La2Au6SnSiAl2 (space group C2/m) by PET-OMAD-S (machine-learned potential) → mean atomic volume 20 Å^3/atom
In3AsP2 (space group P4mm) by PET-OMAD-S (machine-learned potential) → mean atomic volume 22 Å^3/atom
MgZrRuIn (space group P4mm) by PBEsol → mean atomic volume 19 Å^3/atom
Sn2SiGe (space group Imm2) by GFN1-xTB (tight binding) → mean atomic volume 28 Å^3/atom